{"compound": "WMoS4", "system": "two-dimensional structure, biaxial strain ε∥ = +1%", "method": "PBEsol", "IP [eV]": 5.85}
{"compound": "Zn2GeS4", "space_group": "I-42m", "system": "(1 0 1) slab, 14.0 Å thin film", "method": "HSE06@PBE", "IP [eV]": 6.99}
{"compound": "CdZn2S3", "space_group": "I-4m2", "system": "(1 0 0) slab, 7.9 Å thin film", "method": "PBE", "IP [eV]": 5.96}
{"compound": "SnSiO4", "space_group": "C222_1", "system": "(1 1 0) slab, 5.1 Å thin film", "method": "PBEsol", "IP [eV]": 8.25}
{"compound": "Ge2SbAuTe5", "space_group": "P3m1", "system": "(11-20) slab, 4.3 Å thin film", "method": "PBE", "IP [eV]": 4.27}
{"compound": "NaCl-type BaSe", "system": "(0 0 1) slab, 13.1 Å thin film", "method": "PBEsol", "IP [eV]": 4.26, "experimental value": "BaSe (cubic, Fm-3m): ionisation energy 4.7 eV (298 K, photoelectric threshold)"}
{"compound": "zinc-blende InAs", "space_group": "F-43m", "system": "(110) surface, 17.2 Å film", "method": "HSE06", "IP [eV]": 5.21, "experimental value": "ionisation energy 5.31 eV (single crystal, (110) face, 2.5e+15 carriers per cm³, 300 K, photoelectric emission)"}
{"compound": "Mg2HgZnTe4", "space_group": "R3m", "system": "(11-20) slab, 6.9 Å thin film", "method": "PBE", "IP [eV]": 5.35}
{"compound": "orthorhombic SiP2", "space_group": "Pbam", "system": "sheet, 1 layer", "method": "LDA", "IP [eV]": 5.83}
{"compound": "PbCdTe2", "space_group": "R-3m", "system": "(11-20) slab, 9.0 Å thin film", "method": "RPBE", "IP [eV]": 4.62}
{"compound": "3R-MoSSe", "space_group": "R3m", "system": "two-dimensional structure, 1-layer-thick film", "method": "r2SCAN", "remark": "doubtful", "IP [eV]": 5.45}
{"compound": "Zn2SeTe", "space_group": "P3m1", "system": "(11-20) slab, 4.2 Å thin film", "method": "PBE", "IP [eV]": 5.79}
{"compound": "MgS", "system": "(001)-oriented film, thickness ~10 Å, Zn replacing the outermost Mg atoms", "method": "r2SCAN", "IP [eV]": 5.90}
{"compound": "orthorhombic tridymite (SiO2)", "space_group": "C222_1", "system": "(1 1 0) slab, 13.2 Å thin film", "method": "PBE", "IP [eV]": 6.51, "experimental value": "SiO2 (amorphous): ionisation energy 9.4 eV"}
{"compound": "BaClBr", "space_group": "P4/nmm", "system": "(1 0 0) slab, 12.3 Å thin film", "method": "PBEsol", "IP [eV]": 7.52}
{"compound": "Y2Sc2Si3", "space_group": "P-6m2", "system": "(11-20) slab, 4.7 Å thin film", "method": "r2SCAN", "IP [eV]": 3.50}
{"compound": "Ga2Al3Sb5", "space_group": "Imm2", "system": "(1 0 0) slab, 4.4 Å thin film", "method": "HSE06", "IP [eV]": 5.48}
{"compound": "zinc-blende InSb", "system": "(1 1 0) slab, 6.8 Å thin film", "method": "HSE06", "IP [eV]": 4.92, "experimental value": "ionisation energy 4.77 eV (single crystal, (110) face, 300 K, p-type, 5e14 cm-3, photoelectric emission)"}
{"compound": "ScInO3", "space_group": "R3c", "system": "(11-20) surface, 5.4 Å film", "method": "PBEsol", "IP [eV]": 6.56}
{"compound": "orthorhombic Sr2Si", "space_group": "Pnma", "system": "(010) surface, 10.3 Å film", "method": "PBE", "IP [eV]": 2.59}
{"compound": "CdCl2", "space_group": "R-3m", "system": "two-dimensional structure, 2-layer", "method": "LDA", "IP [eV]": 8.15}
{"compound": "Al2PAs", "space_group": "R3m", "system": "(11-20) slab, 3.9 Å thin film", "method": "r2SCAN", "IP [eV]": 6.09}
{"compound": "In3GaSe3S", "space_group": "Pm", "system": "two-dimensional structure, 2-layer", "method": "PBE+D3(BJ)", "IP [eV]": 5.72}
{"compound": "zinc-blende AlAs", "space_group": "F-43m", "system": "(1 1 0) slab, 6.1 Å thin film", "method": "PBEsol+D3", "IP [eV]": 5.29, "experimental value": "AlAs (F-43m): ionisation energy 6 eV"}
{"compound": "Ga2Al3As5", "space_group": "Cm", "system": "(11-20) slab, 4.0 Å thin film", "method": "LDA", "IP [eV]": 5.56}
{"compound": "In2Al3P5", "space_group": "Imm2", "system": "(100) surface, 8.0 Å film", "method": "PBE", "IP [eV]": 5.60}
{"compound": "As2S3", "space_group": "P-1", "system": "two-dimensional structure, 1-layer-thick film", "method": "LDA", "IP [eV]": 5.51}
{"compound": "Al2O3", "space_group": "R3m", "system": "(11-20) surface, 9.0 Å film", "method": "AM05", "IP [eV]": 6.71}
{"compound": "wolframite-type ScTaO4", "system": "(0 0 1) slab, 10.2 Å thin film", "method": "LDA", "IP [eV]": 7.04}
{"compound": "GaAlN2", "space_group": "P3m1", "system": "(11-20) slab, 4.7 Å thin film", "method": "HSE06@PBE", "IP [eV]": 6.25}
{"compound": "CdZnSSe", "space_group": "R3m", "system": "(11-20) slab, 10.0 Å thin film", "method": "r²SCAN+D3(BJ)", "IP [eV]": 5.99}
{"compound": "MoWSe4", "space_group": "C2/m", "system": "two-dimensional structure, 2-layer", "method": "PBE+D3(BJ)", "IP [eV]": 4.99}